Formula	System	Method	Remark	Result
amorphous SiO2 with 4.1 OH groups/nm²	surface Si atom (bonded to 3 O, and to C of the adsorbate; 1.4 Å below the adsorbate-free surface's top heavy atom) beside reacted CF2 (inserted into a surface Si-O bond), surface coverage 0.69 nm⁻²	r²SCAN on r²SCAN+rVV10 geometries	one small patch, and a learned potential made the glass; the surface is metastable, as it has a lower form; other products may be lower	ground-state partial charge on Si from Bader analysis 3.11 e; Q_Bader of Si (final state, incl. core-hole charge) 2.98 e
clean β-Si3N4(0001) slab	surface Si atom (bonded to 3 N, and to C of the adsorbate; 0.3 Å below the adsorbate-free surface's top heavy atom; one of 2 alike) beside intact adsorbed aniline, surface coverage 0.67 nm⁻²	r²SCAN on r²SCAN+rVV10 geometries	the surface is metastable, as it has a lower form	ground-state partial charge on Si from Bader analysis 2.99 e; Q_Bader of Si (final state, incl. core-hole charge) 2.71 e; difference between the highest and lowest initial-state Si 2p3/2 shifts of like atoms 0.29 eV
bare Si(100) in the p(2×2) buckled-dimer reconstruction	surface Si atom (bonded to 3 Si, and to Cl of the adsorbate; 0.4 Å below the adsorbate-free surface's top heavy atom) beside reacted SiCl2 (split into ClSi (on Si) and Cl (on Si)), surface coverage 0.85 nm⁻²	r²SCAN on r²SCAN+rVV10 geometries	other products may be lower	ground-state partial charge on Si from Bader analysis 0.54 e; Q_Bader of Si (final state, incl. core-hole charge) -0.51 e